Computed values

crystal & symmetry & case & theory & remark & result \\
\hline
InAl$_4$AsSb$_4$ & R3m & +1.5% strain along the [11$\bar{2}$0] axis, no transverse cell relaxation & r²SCAN & - & computed bandgap energy 0.2 eV \\
BaPdF$_6$ & Fm$\bar{3}$m & - & GGA-PBEsol & doubtful & reciprocal of the direction-averaged inverse hole effective mass 7.200 m0 \\
LaNiCuGa & R3m & - & r²SCAN & - & average volume per atom 19 Å^3/atom \\
orthorhombic SrCuO$_2$ & - & (010) plane strained biaxially by -1% & optPBE-vdW & - & total energy per atom referenced to zero strain 1.564 meV per atom; mean in-plane normal stress in the tension-positive convention -1.437 GPa \\
Nb3Mo5 & Cmmm & - & GAM & - & formation energy from the elements -0.1 eV/atom \\
Sb$_2$OSe$_2$ & C2/m & - & rVV10 & - & m$_e$* 0.26 m0 \\
BaBi$_2$S$_3$O$_3$ & Cm & - & SevenNet-0 (machine-learned potential) & - & Voigt–Reuss–Hill shear modulus 15.14 GPa; Hill Young's modulus E$_H$ 40.95 GPa; frequency of the highest optical mode at Γ in the computed cell 467.3 cm-1; VRH Poisson's ratio 0.352; polycrystalline longitudinal elastic wave velocity v$_l$ 3.462 km s⁻¹; shear sound speed (polycrystalline) 1.653 km s⁻¹ \\
La3AgAl3Ge2 & P-62m & - & PET-MAD-S 1.6 (machine-learned potential) & - & average volume per atom 23 Å^3/atom \\